crystal & symmetry & system & method & remark & density of states within about 0.4 eV of the Fermi level [states/eV per atom] \\
\hline
Au-Sn compound AuSn & Cmcm & biaxially strained by -1.5% in the (11-20) plane & r²SCAN & - & 0.343 \\
Be-Ir-Ga-Al compound Be$_2$Ir$_4$GaAl & R-3m & - & DFT-LDA & doubtful: the average over energy may be far from the value at the Fermi level itself, and can even change the other way & 0.313 \\
cobalt triphosphide skutterudite & - & - & rSCAN & doubtful & 0.035 \\
ScTaCO & P-6m2 & B-on-C substitution, 1 in every 8 substituted & GGA-PBEsol & - & 0.232 \\
CsCl-type CaTl & Pm-3m & Hf-on-Ca substitution, x_Hf = 3.12% & r²SCAN & - & 0.479 \\
ThIr & Cmcm & Ga substituting for Ir, 1 in 12 & GGA-PBEsol & doubtful: the average over energy may be far from the value at the Fermi level itself, and can even change the other way & 0.617 \\
TaSn3Se8 & C2/m & - & rev-vdW-DF2 & doubtful & 0.330 \\
L21 ScCu$_2$In & - & - & GGA-PBE & - & 0.370 \\
ThGa & Pnma & neutral Th vacancy (site 2 of 2), 32-atom cell & r2SCAN+rVV10 & - & 0.823 \\
HfTaNbC$_3$ (hafnium tantalum niobium carbide) & P3m1 & Zr-on-Ta substitution, 1 in every 4 substituted & SCAN & - & 0.262 \\
ZrTaSi2 & R-3m & Hf substituting for Zr, 1 in 7 & AM05 & - & 0.510 \\
RuVF$_6$Cl$_2$ & Fm-3m & - & GGA-PBE & doubtful: a missing or small moment may come from starting with too little spin, or none & 1.338 \\
PtPBr & P3m1 & neutral P vacancy, 27-atom cell & r²SCAN & - & 0.335 \\
NaLiFe$_2$As$_2$ (sodium lithium iron arsenide) & P4mm & P-on-As substitution (site 2 of 2), 1 in every 8 substituted & GGA-PBE & - & 0.602 \\
ReRuB$_4$ (rhenium ruthenium boride) & P-6m2 & neutral missing B atom (site 1 of 2), cell size N$_{atoms}$ = 24 & r2SCAN+rVV10 & - & 0.267 \\
Nb$_2$CAs MAX phase & P6$_3$/mmc & N-on-C substitution, x_N = 25% & r²SCAN & - & 0.384 \\